compound, space group, system, theory, remark, CBM effective mass [m₀], observed
rhombohedral AlGaO3, "R3, #146", +1% biaxial strain parallel to (0001), PBE+D3, -, 0.32, -
orthorhombic HgNa2SiO4, "C222_1, #20", -, LAK, -, 0.47, -
HfS2, -, "nanosheet, in-plane ε_xx = ε_yy = +2.25%", GGA-PBE, -, 0.49, -
tetragonal AlInCu2Te4, "I-4, #82", under uniaxial strain of -2.4% in the [110] direction, GGA-PBEsol, -, 0.06, -
tetragonal TiSiO4, "I-4, #82", -, MS2, doubtful, 3.71, -
orthorhombic HfZrSr2O6, "Amm2, #38", at 6 GPa, AM05, -, 0.52, -
rhombohedral SnMnCl6, "R3, #146", -, LDA, doubtful, 1.07, -
hexagonal MgLa4OS6, "P6_3mc, #186", "uniaxial strain ∥ [0001]: +3%, transverse dimensions constant", GGA-PBE, -, 3.19, -
Ca2TiSnO6, P4/mmm, at 6 GPa, r²SCAN, doubtful, 0.67, -
rhombohedral SnSi4C5, "R3m, #160", +1% biaxial strain parallel to (0001), GFN1-xTB (tight binding), -, 0.66, -
orthorhombic Hf2PbSrO6, "Amm2, #38", -, GGA-PBEsol, -, 0.74, -
GaN, -, +2% biaxial strain parallel to (0001), GGA-PBE, -, 0.14, unstrained GaN (P63mc): electron mass = 0.2 m_e
TiO2-B, -, +2.4% biaxial strain parallel to (010), GFN1-xTB (tight binding), doubtful, 2.61, "unstrained TiO2 (anatase, I41/amd): electron mass = 1 m_e (approximate)"
palmierite-type V2Sr3O8, -, under uniaxial strain of -1.2% in the [0001] direction, vdW-DF, -, 2.27, -
monoclinic SnAl2Ga2O8, "C2/m, #12", +2% biaxial strain parallel to (100), r²SCAN, -, 0.33, -
La2YAl3O9, P4/mmm, +0.75% biaxial strain in the (001) plane, GGA-PBEsol, -, 0.51, -